{"compound": "isolated In adatom on W(100)", "method": "r2SCAN+rVV10", "remark": "this method missed its lab check on barriers; the slab's magnetism may be an artefact", "activation energy for adatom hopping in the second easiest direction [eV]": 1.193, "barrier for replacement of a surface-layer atom by the adatom (exchange process) [eV]": 1.746}